First-principles data

## Mn4Fe2BeSi2 in Amm2
r²SCAN results
mass per unit volume: 6.03 g/cm³
cohesive energy: 4.15 eV/atom
DOS at E_F: 0.40 per eV per atom

## orthorhombic LiSiON in Iba2
r²SCAN results
mass per unit volume: 2.67 g/cm³
decomposition energy (negative if stable): 17 meV/atom
cohesive energy: 5.50 eV/atom

## orthorhombic V₃O₅ in Cmcm
r²SCAN results
mass per unit volume: 4.38 g/cm³
decomposition energy (negative if stable): 20 meV/atom
cohesive energy: 6.17 eV/atom
DOS at E_F: 0.21 per eV per atom
expt.: V3O5 (P2/c): density 4.73 g/cm³

## ZnMn4S5 in P3m1
r²SCAN+rVV10 results
mass per unit volume: 3.57 g/cm³
decomposition energy (negative if stable): 10 meV/atom
cohesive energy: 4.16 eV/atom